oxygen vacancy near the Al2O3/In0.5Ga0.5As(110) interface, 1.8 Å into the amorphous Al2O3 from interface 2, the lower (110) face of In0.5Ga0.5As against Al2O3, at a site bonded to 3 Al; r2SCAN (remark: one site in one model; shallow levels aren't counted); thermodynamically stable charge state for all Fermi levels in the In0.5Ga0.5As gap 0.00 e